r2SCAN+rVV10 gives W-doped m-HfO2 (space group P21/c), 12.5% W and 6.25% charge-compensating vacancies on the cation sites (fully relaxed Hf26W4O64 supercell, one special quasi-random structure) an effective CN of W of 4.9, a mean interatomic distance from W to its bonded neighbors of 1.899 angstrom, an effective CN of Hf of 6.6, a mean interatomic distance from Hf to its bonded neighbors of 2.117 angstrom, an effective CN of O of 3.1 and a mean interatomic distance from O to its bonded neighbors of 2.081 angstrom. r²SCAN predicts that Ni-terminated δ-Ni2Si(100) with a flat, clean surface (slab cut with (Si) as the second layer, 0.19 Å beneath the top one, primitive surface mesh) (remark: not checked against measurements) has an electron interband reflection coefficient of 0.36.